Calculated properties

Crystal & Symmetry & Case & experimental value & Theory & Result \\
\hline
YZnSn & No. 194 & (0001) in-plane biaxial strain of -0.5% & - & r2SCAN+D3(BJ) & volume 22.0 Å³/atom \\
Sc2MnRu3 & No. 164 & - & - & PET-OMat-S (machine-learned potential) & elastic constant C44 71.65 GPa; Poisson's ratio (Hill average) 0.304; longitudinal speed of sound in a polycrystal 5.553 km/s; transverse speed of sound in a polycrystal 2.946 km/s; elastic Debye temperature 394.4 K \\
RbCuMnTe2 & No. 119 & -1.2% [001] uniaxial strain & - & r2SCAN & volume 29.1 Å³/atom \\
EuSrTi2O6 & No. 121 & under 2 GPa pressure & - & PBEsol & magnetic moment 0.68 μB/atom \\
Y6IrO12 & R-3 & - & - & MACE-MPA-0 (machine-learned potential) & elastic constant C44 65.44 GPa; Poisson's ratio (Hill average) 0.313; longitudinal speed of sound in a polycrystal 6.199 km/s; transverse speed of sound in a polycrystal 3.236 km/s; elastic Debye temperature 448.5 K \\
Zn3HgSe4 & No. 8 & - & - & HSE06 & computed band gap 1.46 eV \\
CrCo2Ge & P4/mmm & - & - & OFR2 & magnetic moment 1.00 μB/atom \\
platinum disulfide (PtS2) & No. 186 & - & - & HSE06 & electron effective mass 0.33 m_e \\
uranium dialuminide (UAl2) & No. 227 & +1% [001] uniaxial strain & - & CHGNet 0.3.0 (machine-learned potential) & energy relative to the unstrained cell 0.167 meV/atom; uniaxial stress, positive in tension 0.254 GPa \\
Sr3CoZnO6 & R-3c & no spin & Sr3CoZnO6 (K4CdCl6 type, R-3c): a = 9.552, c = 10.888 Å & r2SCAN & lattice constant a 9.513 Å; lattice constant c 10.82 Å; density 5.678 g/cm³; mean distance to the nearest neighbour 2.094 Å \\
CuPbMg2O4 & No. 25 & - & - & rev-vdW-DF2 & formation energy -1.64 eV/atom \\
MgCd3Zn6S10 & No. 6 & - & - & HSE06 & density 4.085 g/cm³; mean distance to the nearest neighbour 2.380 Å; lattice constant a 6.822 Å; lattice constant b 3.942 Å; lattice constant c 16.40 Å; β of the conventional cell 97.99 ° \\